Calculated properties

Within HSE, alpha-magnesium hydride is found to have a ΔE_f of -0.2 eV per atom. Experimentally, MgH2 (P42/mnm) has a formation enthalpy of -75.3 kJ/mol (rutile).

Within r²SCAN, monoclinic CaTiOF4 [Cc] is found to have a ΔE_f of -3.8 eV per atom.